Within ωB97M-V//ωB97X-D3(BJ), the gas-phase dissociation MnCp(CO)(NCMe)⁺ → MnCp(CO) + MeCN⁺ (NCMe: acetonitrile) (remark: not checked against measurements; a ground state's spin is unsure) is found to have a dissociation energy at 0 K of 7.30 eV.

Within DFT (r2SCAN), VC (space group #225) (in tension along [111], other stresses relaxed) (remark: run without spin, though a magnetic state lies lower at the highest stress) is found to have an ε_trans (⊥ load, ⊥ [1-10]) at ε_axial = +1% of -0.2 %, an ε_trans (⊥ load, ⊥ [1-10]) at ε_axial = +2.5% of -0.6 %, an ε_trans (⊥ load, ⊥ [1-10]) at ε_axial = +5% of -1.0 % and an ε_trans (⊥ load, ⊥ [1-10]) at ε_axial = +7.5% of -1.5 %.

A Sn–vacancy defect pair (SnSi–VSi) in alpha-quartz SiO2 (net spin 0 μB at charge -2 and 1 μB at charge -3) was studied in DD-r²SCAN (remark: the same atoms are lower as another defect; a lower electronic state was found; it has rearranged away from the named sites; one charge is never the lowest (negative U); an unsure charge correction; one vibration describes it poorly; from an extrapolated curve; such barriers missed their lab check, and real ones can be far lower), where its Marcus barrier for electron capture in charge state -2 equals 0.64 eV.

The etch step CHF3(g) → CHF2 (on 1 As) + F (on 1 Ga) (CHF3 breaking its C-F bond) on bare In0.5Ga0.5As(110) (1.46 nm² cell) was studied in RPBE//r²SCAN+rVV10 (remark: not checked against measurements; the alloy is an ordered stand-in), where its energy of adsorption before reaction (negative = favourable) equals 0.11 eV and its energy of the product state with respect to the non-interacting reactants equals -0.12 eV.

an extra Sc atom in FSG dielectric (SiOF) (7% F) (charge +2, Fermi level at mid-gap, mean over cells' lowest sites) was studied in DFT (r2SCAN) (remark: not checked against measurements; the glass is a bond-switching model), where its solution energy referenced to bulk Sc equals 0.24 eV and its solution energy referenced to the isolated Sc atom equals -3.77 eV.

Within r²SCAN ΔSCF on r²SCAN+rVV10 geometries, a surface As atom (bonded to 3 Ga, and to Si of the adsorbate; 0.4 Å below the adsorbate-free surface's top heavy atom) beside reacted SiHCl3 (split into Cl2HSi (on As) and Cl (on Ga)) on bare GaAs(110) (coverage 0.74 per nm²) (remark: its lab check passed, but had no case like this; other products may be lower) is found to have an As 3d5/2 BE shift from the substrate signal of 0.52 eV, an As 3d5/2 BE shift from the substrate line (initial-state part only) of 0.26 eV and a final-state contribution to the As 3d5/2 core-level shift relative to the substrate peak of 0.26 eV.

Within harmonic transition-state theory on rev-vdW-DF2, the elementary step MoO(acac)* → O* + Mo(acac)* over Mo(110) (acac: acetylacetonate) (remark: this method missed its lab check on barriers) is found to have a log10(k_1/s⁻¹), forward step, T = 200 °C of 3.1, a log10(k_1/s⁻¹), forward step, T = 300 °C of 4.9, a log10(k_1/s⁻¹), forward step, T = 400 °C of 6.1 and a lg(k_rev/s⁻¹) at 300 °C, site-normalised, unit coverages of 6.9.

Migration of the I interstitial in TaN (space group #187) (at rest I takes a site of N and pushes that atom out, in the fastest direction, within the (001) plane) was studied in RPBE + harmonic transition-state theory on rescaled r²SCAN geometries and vibrations (remark: not checked against measurements; the small cell strains the interstitial, raising its energy; the small cell strains the saddle, raising its energy; one saddle of the network is mostly a move of host atoms, with an assumed prefactor; a lower path may have been missed; most of the impurity would be trapped at vacancies, so a measured diffusivity would be lower), where its log10 diffusivity (m²/s, T = 100 °C) equals -77.1, its log10 diffusivity (m²/s, T = 400 °C) equals -45.7, its log10 diffusivity (m²/s, T = 800 °C) equals -31.2, its effective activation energy of diffusivity, −k_B d(ln D)/d(1/T), at 400 °C equals 5.20 eV and its base-10 logarithm of the Arrhenius prefactor for diffusion in m²/s at 400 °C equals -6.8.